Computed values

crystal & symmetry & method & ⟨dNN⟩ (Se site, 6-fold coordination) [angstrom] \\
\hline
Sc4SiGeSe2 & P2/m & r²SCAN & 2.805 \\
SnAg2SbSe4 & P2/m & r²SCAN & 2.861 \\